- monoclinic Cs3CuTiS4 (C2): r²SCAN net magnetic moment 0.00 μB per atom
- tetragonal V2H (divanadium hydride) (P42/nnm): r²SCAN net magnetic moment 0.00 μB per atom
- orthorhombic BaGe5 (Imma): r²SCAN net magnetic moment 0.00 μB per atom
- monoclinic NaLuHg2O4 (C2/m): r²SCAN net magnetic moment 0.00 μB per atom